[GGA-PBEsol] Sn2GeSi [P-4m2], -1% (001) biaxial strain: E_strain = 1.691 meV/atom, average in-plane stress (σxx + σyy)/2 (tensile > 0) = -0.972 GPa
[GGA-PBEsol] ScZnAlO4 [R3m], +2% (0001) biaxial strain: mean atomic volume = 11.0 Å3/atom
[PBE+D3(BJ)] PdTa2P3F3 [Cm]: mean atomic volume = 16.0 Å3/atom
[revPBE] Ge4SnSiN8 [R3m]: mean atomic volume = 10.6 Å3/atom
[PBE+U] Y2Mn2O7 [Fd-3m], ferromagnetic: computed Eg = 1.45 eV
[LAK] MnNi3Al2 [I4/mmm], I4/mmm chemical order, 56% hetero-pairs: average DOS within approximately ±0.4 eV of the Fermi level = 0.501 states/eV per atom, electron spin polarization in an energy window around EF = -34.06 %, largest local spin magnetic moment μ_spin = 3.784 Bohr magnetons
[PET-OMAD-S (machine-learned potential)] fluorite-type CoSi2, -0.75% (001) biaxial strain: lowest Γ-point phonon frequency excluding acoustic modes (imaginary reported as negative) = 325.0 cm⁻¹
[GGA-PBEsol] NbHf3O8 [C222], +1.6% strain applied along the [100] axis: average DOS within approximately ±0.4 eV of the Fermi level = 0.327 states/eV per atom, E_strain = 1.080 meV/atom, tension-positive uniaxial stress = 1.768 GPa
[revPBE] SiSn [P63/mmc] (remark: doubtful): mean Fermi speed = 9.774 10⁵ m/s
[TPSS] CdZnO2 [Cmmm] (remark: doubtful: it includes the strain energy of another functional's geometry): heat of formation = -1.17 eV/atom
[LDA] InGaPAs [R3m], -1.2% (0001) biaxial strain (remark: without LO-TO splitting): ω_max(Γ) = 326 cm⁻¹
[PBE+U] Rb2CoNi3F10 [P-1]: net spin moment = 0.56 μB per atom